DFT results

[SevenNet-0 (machine-learned potential)] Ga₆PdCe [No. 123], -2% equibiaxial strain in (100): strain-induced change in total energy = 3.823 meV atom⁻¹, average in-plane normal stress (+ tensile, − compressive) = -1.687 GPa
[PET-OMat-S (machine-learned potential)] ordered Ta₀.₅Nb₀.₅C [No. 187], +1.5% equibiaxial strain in (101̄0): strain-induced change in total energy = 8.438 meV atom⁻¹, average in-plane normal stress (+ tensile, − compressive) = 7.732 GPa
[SevenNet-l3i5 (machine-learned potential)] gahnite (Al₂ZnO₄), uniaxially strained by +0.75% along [111]: strain-induced change in total energy = 0.550 meV atom⁻¹, uniaxial stress (tension positive) = 2.413 GPa
[DFT (PBE)] FeNiB2 [Pmn21], +2.4% biaxial strain in the (001) plane: strain-induced change in total energy = 12.70 meV atom⁻¹, average in-plane normal stress (+ tensile, − compressive) = 10.44 GPa
[DFT (PBEsol)] Nb₂O₅ [No. 59], +2% axial strain along [001] at fixed cross-section: strain-induced change in total energy = 3.792 meV atom⁻¹, uniaxial stress (tension positive) = 4.006 GPa
[DFT (PBE)] ordered Ga₁.₅Al₀.₅O₃ [No. 8], uniaxially strained by +0.75% along [001]: strain-induced change in total energy = 0.414 meV atom⁻¹, uniaxial stress (tension positive) = 1.728 GPa
[SevenNet-l3i5 (machine-learned potential)] ordered W₀.₅Mo₀.₅O₃ [No. 4], uniaxially strained by +2% along [100]: strain-induced change in total energy = 1.719 meV atom⁻¹, uniaxial stress (tension positive) = 1.823 GPa
[DFT-LDA] wurtzite AlN [P63mc], +0.8% biaxial strain in the (10-10) plane: strain-induced change in total energy = 1.630 meV atom⁻¹, average in-plane normal stress (+ tensile, − compressive) = 3.288 GPa
[DFT (PBEsol)] Ge₂SiN₄ [No. 9], uniaxially strained by -1% along [010]: strain-induced change in total energy = 0.988 meV atom⁻¹, uniaxial stress (tension positive) = -2.965 GPa
[PET-OMAD-S (machine-learned potential)] LuLaRu6Si4 [P6/mmm], -3% biaxial strain in the (0001) plane, other dimensions held: strain-induced change in total energy = 37.22 meV atom⁻¹, average in-plane normal stress (+ tensile, − compressive) = -13.49 GPa
[PET-OMAD-S (machine-learned potential)] Al₂YInN₄ [No. 111], +1% equibiaxial strain in (110): strain-induced change in total energy = 2.313 meV atom⁻¹, average in-plane normal stress (+ tensile, − compressive) = 2.791 GPa
[MEAM (force field)] MnFe5Ni6 [P4/mmm], -2% biaxial strain in the (001) plane: strain-induced change in total energy = 9.958 meV atom⁻¹, average in-plane normal stress (+ tensile, − compressive) = -7.179 GPa
[SevenNet-0 (machine-learned potential)] PbRh₆Ge [No. 187], +2.4% equibiaxial strain in (0001): strain-induced change in total energy = 10.03 meV atom⁻¹, average in-plane normal stress (+ tensile, − compressive) = 3.995 GPa
[PET-OMat-S+D3(BJ) (machine-learned potential)] ordered Hf₀.₇₅Zr₀.₂₅S₁.₂₅Se₀.₇₅ [No. 8], +1% equibiaxial strain in (100): strain-induced change in total energy = 2.102 meV atom⁻¹, average in-plane normal stress (+ tensile, − compressive) = 1.489 GPa
[PW91] rocksalt AgBr [No. 225], +0.5% equibiaxial strain in (111): strain-induced change in total energy = 0.125 meV atom⁻¹, average in-plane normal stress (+ tensile, − compressive) = 0.182 GPa
[DFT (PBEsol)] ordered SnPtS₂Te₁.₅Se₀.₅, free-standing 2D crystal, +1.5% uniaxial strain along the shortest lattice vector: strain-induced change in total energy = 1.532 meV atom⁻¹, uniaxial membrane stress (negative in compression) = 0.890 N/m
[MACE-MPA-0 (machine-learned potential)] SnCdTl₂Te₄ [No. 121], uniaxially strained by -0.75% along [110]: strain-induced change in total energy = 0.144 meV atom⁻¹, uniaxial stress (tension positive) = -0.173 GPa
[DFT (r2SCAN)] ordered In₀.₅Al₀.₅Sb [No. 38], sheared by +3% between the [100] and [010] axes (remark: doubtful): strain-induced change in total energy = 2.375 meV atom⁻¹
[rigid-ion Morse (force field)] ordered Ge₀.₂₅Si₀.₇₅O₂ [No. 150], -2% equibiaxial strain in (0001): strain-induced change in total energy = 4.657 meV atom⁻¹, average in-plane normal stress (+ tensile, − compressive) = -1.741 GPa
[PET-MAD-S 1.6 (machine-learned potential)] monoclinic HfO2 [P21/c], -1.5% biaxial strain in the (010) plane: strain-induced change in total energy = 4.466 meV atom⁻¹, average in-plane normal stress (+ tensile, − compressive) = -4.012 GPa
[r2SCAN+SOC] NbTiGe₂ [No. 38], -0.75% equibiaxial strain in (100) (remark: doubtful: it includes the strain energy of another functional's geometry): strain-induced change in total energy = 5.081 meV atom⁻¹
[DFT (PBEsol)] SnTiBa₂O₆ [No. 38], uniaxially strained by +2.4% along [001]: strain-induced change in total energy = 4.215 meV atom⁻¹, uniaxial stress (tension positive) = 4.288 GPa
[DFT-LDA] ScSb3Se4Te2 [R3m], -1% biaxial strain in the (0001) plane: strain-induced change in total energy = 1.646 meV atom⁻¹, average in-plane normal stress (+ tensile, − compressive) = -0.997 GPa
[r2SCAN+D3(BJ)] Sn₅MgO₆ [No. 99], -0.75% equibiaxial strain in (001): strain-induced change in total energy = 1.343 meV atom⁻¹, average in-plane normal stress (+ tensile, − compressive) = -1.490 GPa
[MACE-MPA-0 (machine-learned potential)] Ni₃Ru₂Ta₂Si₈ [No. 160], +0.5% equibiaxial strain in (0001): strain-induced change in total energy = 0.291 meV atom⁻¹, average in-plane normal stress (+ tensile, − compressive) = 0.608 GPa
[PBE+D3(BJ)] InGaSe2 [P-6m2], +1.6% biaxial strain in the (0001) plane: strain-induced change in total energy = 3.543 meV atom⁻¹, average in-plane normal stress (+ tensile, − compressive) = 1.354 GPa
[DFT (PBE)] TiBaO₂S [No. 25], -1.6% equibiaxial strain in (010): strain-induced change in total energy = 5.186 meV atom⁻¹, average in-plane normal stress (+ tensile, − compressive) = -2.840 GPa
[SevenNet-0 (machine-learned potential)] GeSi7 [I-42m], -1.5% biaxial strain in the (001) plane: strain-induced change in total energy = 4.304 meV atom⁻¹, average in-plane normal stress (+ tensile, − compressive) = -2.202 GPa
[MACE-MPA-0 (machine-learned potential)] SrRuO3 [I4/mcm], -2.4% biaxial strain in the (001) plane, other dimensions held: strain-induced change in total energy = 16.34 meV atom⁻¹, average in-plane normal stress (+ tensile, − compressive) = -9.233 GPa
[PET-OMAD-S (machine-learned potential)] W₇Na [No. 115], -1.5% equibiaxial strain in (110): strain-induced change in total energy = 7.817 meV atom⁻¹, average in-plane normal stress (+ tensile, − compressive) = -5.321 GPa
[PET-MAD-S 1.6+D3(BJ) (machine-learned potential)] ordered MoS₀.₂₅Se₁.₇₅ [No. 6], uniaxially strained by -1.2% along [100]: strain-induced change in total energy = 1.491 meV atom⁻¹, uniaxial stress (tension positive) = -1.962 GPa
[rigid-ion Morse (force field)] NiNd₂O₄ [No. 139], +1% equibiaxial strain in (110): strain-induced change in total energy = 2.273 meV atom⁻¹, average in-plane normal stress (+ tensile, − compressive) = 2.543 GPa